Calculated properties

pristine NiSi(010) in the Pnma setting with b as the smallest lattice parameter, surface Ni atom (bonded to 4 Si, and to Cl of the adsorbate; 0.2 Å above the adsorbate-free surface's top heavy atom; one of 2 alike) beside reacted WOCl4 (split into Cl3OW (on Ni and Si) and Cl (on Si)), coverage 0.89 per nm² by r2SCAN on r2SCAN+rVV10 geometries (remark: the thin slab distorts; the surface is metastable, as it has a lower form; other products may be lower) => ground-state Bader charge of Ni -0.29 e, Bader charge on Ni in the core-hole state, including the charge of the hole 0.06 e
indium gallium zinc oxide (InGaZnO₄) (space group P2/m), O-O pair (Oᵢ–Oᵢ), Ga and Zn ordered in rows, charge -2, C1 symmetry, local vibrational mode: the 2nd highest of 2 by PBEsol at r2SCAN's lattice (remark: its lab check passed, but had no case like this; the structure may be metastable in r2SCAN; may depend on the cell's size and k-points) => harmonic frequency 788 cm-1
non-crystalline In-Zn oxide of metal composition In:Zn = 2:1, In atom (neighbours O at 2.04, 2.12, 2.18, 2.25, 2.26 and 2.60 Å; nearest metal In at 3.14 Å; 5.74 Å from the defect) at an O vacancy (charge +1; the missing O was bonded to 1 In and 3 Zn; nearest metals Zn at 1.9 Å, Zn at 2.4 Å, In at 2.4 Å, Zn at 2.5 Å and In at 3.3 Å) by LAK on r2SCAN geometries (remark: a learned potential made the glass; this form is never the stable one in HSE06) => s-orbital spin population in the atom's PAW sphere 0.002 electrons, spin-up minus spin-down p occupancy of the atom's PAW sphere 0.001 electrons, local d spin magnetization in the PAW sphere 0.001 electrons
Sc-V co-doped m-ZrO₂ (P21/c), 3.12 cat% Sc and 3.12 cat% V, stress-free, one quasi-random Zr30ScVO64 cell by r2SCAN (remark: not checked against measurements) => smallest of the three pseudocubic lattice parameters 5.148 Å, intermediate pseudocubic lattice constant 5.194 Å, longest cell edge in the pseudocubic setting 5.352 Å
monoclinic HfO₂, Si atom occupying a Hf lattice site (Si_Hf), net spin 1 μB at charge -1 and 0 μB at charge -2 by r2SCAN => total mass-weighted distortion ΔQ (-1/-2) 1.88 amu^½ Å, peak atomic displacement for the -1/-2 charge-state pair 0.12 Å
wurtzite Al₀.₆₇Sc₀.₃₃N alloyed with Y at 8.33% of the cation sites, (0001) film at +3% biaxial strain, one quasi-random Al28Sc16Y4N48 cell by PBEsol (remark: the same calculation in r2SCAN+rVV10 missed its lab check; functionals disagree widely) => electromechanical coupling coefficient k_t² 49.0 %
zincblende BP, C atom occupying a B lattice site (C_B), neutral, 1 unpaired electron, 1e20 defects/cm³ by PBEsol (partly with r2SCAN force constants) + T-matrix and Boltzmann transport (remark: the same calculation in r2SCAN missed its lab check; leaves out scattering by the defect's spin or reorientation; from a small supercell, whose images affect the defect strongly; sensitive to a small gap between the defect's levels) => average phonon-defect relaxation rate 1/τ at 1.5 THz, force-constant change only 0.0067 ns⁻¹, average phonon-defect relaxation rate 1/τ at 2 THz, force-constant change only 0.021 ns⁻¹, average phonon-defect relaxation rate 1/τ at 3 THz, force-constant change only 0.11 ns⁻¹, average phonon-defect relaxation rate 1/τ at 4 THz, force-constant change only 0.37 ns⁻¹, average phonon-defect relaxation rate 1/τ at 6 THz, force-constant change only 2.8 ns⁻¹, average phonon-defect relaxation rate 1/τ at 8 THz, force-constant change only 7.0 ns⁻¹
α-Al₂O₃ (space group R3̄c), Be atom occupying an Al lattice site (Be_Al), charge +3, Be relaxed off the site, no free-carrier scattering, averaged over directions by r2SCAN + T-matrix and Boltzmann transport (remark: this method missed its lab check on dopants that give free carriers; the defect's scattering is probably a little low) => critical defect concentration for a 10% drop in κ_L at 300 K 2.7e+19 per cm³, critical defect concentration for a 50% drop in κ_L at 300 K 3.9e+20 per cm³
Cu(CF3C(O)CC(CF3)O)(cod) adsorbed on Al-terminated θ-CuAl2(001), cod: 1,5-cyclooctadiene by rev-vdW-DF2 (remark: some starts fell apart, so it may be short-lived) => net Bader charge of the adsorbate -5.65 e, ΔΦ (after minus before adsorption) at one adsorbate per 1.83 nm² 0.19 eV, highest-frequency harmonic mode of the adsorbate 3037 cm-1
a free-standing (001) film of 6 cation layers cut from polar orthorhombic (Pca21) ZrO2, polar axis c, with 1 × (O replaced by NH) on each face per 27 Å² cell, faces named by its polarization as cut by LDA on r2SCAN+rVV10 geometries (remark: not checked against measurements; the film left that phase as it relaxed, and what it became depends on the search) => area-normalized excess energy ΔE/2A (average of both faces, relative to the crystal and free NH₃ and H₂O at 0 K) 2.340 J/m2, relative energy (references: monoclinic P21/c bulk, free NH₃ and free H₂O, 0 K) 689.8 meV per cation
4H-SiC, B-N pair (B_C–N_C), 4H polytype, charge +1, spin 1/2, on the hexagonal site of C and the quasi-cubic site of C, about C1 symmetry, nucleus: Si with 3 C at 1.89 to 1.90 Å and 1 B at 1.92 Å, 1.92 Å from the atom with the most spin by r2SCAN on HSE06 geometries (remark: the isotropic part lacks core polarization) => ²⁹Si isotropic hyperfine coupling constant 20.1 MHz, anisotropic part b of the silicon-29 hyperfine interaction (where A∥ = a + 2b) 0.32 MHz
Heusler Zn₂AuAg, (110) top surface, current along [1-10], single crystal with fully diffuse surfaces by r2SCAN + a Boltzmann size-effect model (remark: not checked against measurements; its bulk resistivity comes from a calculation that missed its lab check) => resistivity of a 5 nm wide square wire at 295 K 24.6 μΩ·cm, resistivity of a 10 nm wide square wire at 295 K 15.3 μΩ·cm, resistivity of a 20 nm wide square wire at 295 K 10.7 μΩ·cm
production of OH⁻ plus MoCl₄ by dissociative attachment of a free electron to vapor-phase MoCl₄(OH) by ωB97M-V//ωB97X-D3(BJ) (remark: not checked against measurements) => thermochemical threshold at 0 K 0.69 eV
polar orthorhombic ZrO₂ with both Si substitution (3.12% of cation sites) and uncompensated O-site vacancies (3.12% of O sites), stress-free, one quasi-random Zr31SiO62 cell, uniform polarization reversal with oxygen crossing the cation planes, through Pbcm by r2SCAN+rVV10 => average volume per cation in the transition-state structure 32.54 Å³, calculated E_gap (at the transition state) 1.30 eV
Si in place of C close to the boundary between the SiO₂ film and the 4H-SiC(112̄0) substrate, 2.0 Å into the 4H-SiC from interface 2, at a site bonded to 4 Si by r2SCAN (remark: one site in one model; a metastable level in HSE06; includes a wider rearrangement of the stack; not converged with the cell's size; its depth differs with its charge; the same calculation in HSE06 missed its lab check) => defect level (+2/+1) above E_V of 4H-SiC 1.01 eV
surface step CH₃N(C)CH₂C* + O* → CH₃N(C)CHC* + OH* on the (111) face of nickel by r2SCAN+rVV10//rev-vdW-DF2 (remark: the same calculation in rev-vdW-DF2 missed its lab check) => E_a relative to separately adsorbed reactants 0.94 eV
amorphous multicomponent oxide with In, Ga and Zn cations in a mole ratio of 1:1:4, In atom (with a share of the trapped electrons; neighbours O at 2.08, 2.12 and 2.15 Å; nearest metal In at 2.77 Å; 4.23 Å from the defect) at interstitial H (charge -1; as a hydroxyl; nearest metals Ga at 2.5 Å, Zn at 2.7 Å, In at 2.8 Å, Ga at 3.4 Å and Zn at 3.6 Å) by HSE06 on r2SCAN geometries (remark: such values missed their lab check, which had only other elements; a learned potential made the glass; metals trap two of the electrons, and in HSE06 such forms are almost never as stable as charge +1; includes a lasting rearrangement of the glass) => quadrupole coupling constant C_Q of ¹¹⁵In -290 MHz, η (EFG) 0.45
C40 NbSi₂(0001)/C40 NbSi₂(0001) interface with 6.7 × 10¹⁴ O atoms/cm², listed from the bottom up, close-packed rows parallel by PBEsol + Landauer transport (remark: the same calculation in r2SCAN missed its lab check on sharp joins of pure metals; an idealized interface) => specific resistance 6.84 fΩ m², mean electron reflection probability 70.9 %, areal Landauer conductance 0.1037 ×10¹⁵ S/m²
amorphous In-Ga-Zn oxide (In:Ga:Zn = 1:3:2), In atom (bonded to 5 O at 2.09 to 2.30 Å), defect-free, quenched sample 3 by r2SCAN (remark: such values missed their lab check, which had only other elements; a learned potential made the glass; the sign means little, as η is near 1) => quadrupole coupling constant C_Q of ¹¹⁵In 183 MHz, η (EFG) 0.91
gas-phase dissociative electron attachment e⁻ + n-C3F7OCH3 → C2F5 + CH3OCF2⁻ (rearranged), parent molecule: heptafluoropropyl methyl ether by B2GP-PLYP-D3(BJ)//ωB97X-D3(BJ) (remark: not checked against measurements) => thermochemical threshold at 0 K -0.09 eV
wurtzite GaN (space group P63mc), Ru on Ga's site, net spin 3 μB at charge 0 and 4 μB at charge -1, in a metastable form at charge 0 by HISS (remark: a lower electronic state was found; the spin is unsure) => total mass-weighted distortion ΔQ (0/-1) 1.56 amu^½ Å, peak atomic displacement for the 0/-1 charge-state pair 0.22 Å
non-crystalline SiOCN with 11 atom % H (represented by Si₄₀O₄₀N₁₈C₁₀H₁₄), one Ne atom, at one cell's bottleneck, in a ring of 8 Si, 1 C, 2 N and 5 O atoms, centred 2.13 Å from the nearest atom of the undisturbed glass, closest contact Ne to H 2.23 Å by rev-vdW-DF2 on r2SCAN+rVV10 geometries (remark: not checked against measurements; the glass is a bond-switching model) => overall permeation barrier along the optimal minimum-energy path (MEP) through the glass, referenced to the isolated gas species 0.11 eV, overall diffusion barrier along the optimal minimum-energy path (MEP) through the glass, referenced to the lowest-energy site 0.22 eV
hydrogen interstitial (H_i) in the vicinity of the Si(001)–SiO₂ interface (structural model 2), 5.3 Å into the amorphous SiO2 from interface 1, bonded to 1 O at charge +1, bonded to 1 Si at charge -1 by TASK (remark: one site in one model; its depth differs with its charge; the same calculation in HSE06 missed its lab check) => +1/-1 CTL with respect to the VBM of Si 0.58 eV
(323)-twinned interface between two C11b MoSi₂ crystals by RPBE (remark: not checked against measurements) => interfacial work of separation 2.86 J/m2